[r2SCAN] Sc-Co compound Sc₂Co₃ (Immm, No. 71): resistivity times mean free path along worst axis = 43.1 ×10⁻¹⁶ Ω m²
[r2SCAN] Pd-Ag-Au compound Pd₃Ag₂Au₃ (Immm, No. 71): resistivity times mean free path along worst axis = 19.0 ×10⁻¹⁶ Ω m²
[r2SCAN] gadolinium ruthenium boride (GdRu₃B₂) (P6/mmm, No. 191): resistivity times mean free path along worst axis = 13.0 ×10⁻¹⁶ Ω m², spin polarisation of current = -8 %
[r2SCAN] Nb2CS MAX phase (P63/mmc): resistivity times mean free path along worst axis = 27.8 ×10⁻¹⁶ Ω m²
[r2SCAN] thorium hafnium cobalt hydride (ThHfCo₂H₆) (R3̄m, No. 166): resistivity times mean free path along worst axis = 61.1 ×10⁻¹⁶ Ω m², spin polarisation of current = 100 %
[r²SCAN+rVV10] Sr₆Sb₂N (P2₁/c, No. 14): resistivity times mean free path along worst axis = 49.1 ×10⁻¹⁶ Ω m²
[r2SCAN] strontium nickel zinc germanide (SrNiZnGe₂) (I4̄m2, No. 119): resistivity times mean free path along worst axis = 14.8 ×10⁻¹⁶ Ω m²
[r2SCAN] manganese zinc phosphide (Mn₆ZnP₄) (P6̄m2, No. 187): resistivity times mean free path along worst axis = 52.3 ×10⁻¹⁶ Ω m²